orthorhombic PbTi2O5 (Pmmn) by evGW0@PBEsol -> calculated band gap 5.03 eV
orthorhombic Cd2Pb3S3Se2 (Imm2) by r2SCAN -> mean electron mass 0.72 electron masses
tetragonal Hf4AuGa (I422) by r2SCAN (remark: doubtful) -> resistivity at 300 K 110.6 μΩ cm
orthorhombic SiH3I (Cmc21), at 4 GPa by r2SCAN+D3(BJ) (remark: without LO-TO splitting) -> top optical phonon 2338 cm⁻¹
rhombohedral LiRuF6 (R-3) by PBEsol -> volume 13.3 Å³ per atom
VTi3 (Fm-3m) by PBEsol (remark: doubtful) -> energy of formation 0.11 eV per atom
orthorhombic La2PtAl (Amm2) by PBEsol -> calculated band gap 0.00 eV
SrLaS2F (P4/nmm) by PET-MAD-S 1.6 (machine-learned potential) (remark: without LO-TO splitting) -> top optical phonon 378 cm⁻¹
trigonal Ag2SnH6 (P-3m1) by r2SCAN -> density of states within about 0.2 eV of the Fermi level 0.103 states/eV per atom
CsK2I3 (P-3m1) by HSE06 -> energy of formation -1.71 eV per atom
La2Al2Se3S (Pm) by r2SCAN (remark: doubtful) -> hole mass (harmonic mean over directions) 0.536 m_e
BeCd2Zn5Te8 (R3m) by PBEsol -> lowest optical phonon at the zone centre (negative if imaginary) 18.48 cm⁻¹
SrNiGaGe2 (I4mm) by HSE06 -> calculated band gap 0.00 eV
orthorhombic ZnCd2Se3 (I212121) by HSE06 -> mean distance from Cd to its 4 nearest neighbours 2.677 Å
orthorhombic Ti4C3 (Cmmm) by WC -> density of states within about 0.2 eV of the Fermi level 0.445 states/eV per atom
GaAlO2 (R-3m), -1.2% uniaxial strain along [1-100] by PBEsol -> density of states within about 0.2 eV of the Fermi level 0.021 states/eV per atom, energy relative to the unstrained cell 1.454 meV/atom, uniaxial stress, positive in tension -3.788 GPa
Pt2GeO6 (C2/m) by rVV10 (remark: doubtful) -> hole mass (harmonic mean over directions) 2.107 m_e
tetragonal CaAg5Ga (I-4m2) by r2SCAN -> resistivity from phonons at 300 K (in the basal plane) 21.03 μΩ cm, resistivity from phonons at 300 K (along c) 22.88 μΩ cm, electron-phonon coupling constant λ 0.532, electrons' mean free path at 300 K 7.211 nm
trigonal LaYCu2O4 (P-3m1) by PBEsol (remark: without LO-TO splitting) -> top optical phonon 718 cm⁻¹
trigonal SrInSiH (P3m1) by r2SCAN -> energy of formation -0.41 eV per atom
orthorhombic FrCsRhF5 (Pmmm) by r2SCAN -> energy of formation -2.47 eV per atom
tetragonal BaTa2O6 (P4/mmm) by DD-RSH-CAM -> calculated smallest direct gap 4.742 eV [observed: BaTa2O6 (tetragonal, P4/mbm): band gap 3.8 eV]
rhombohedral Ga5Al2P3Sb4 (R3m), at 1.5 GPa by PET-OMAD-S+D3(BJ) (machine-learned potential) -> lowest optical phonon at the zone centre (negative if imaginary) 26.08 cm⁻¹
monoclinic ScAlTa2O8 (P2/m) by PBEsol (remark: doubtful) -> mean electron mass 0.90 electron masses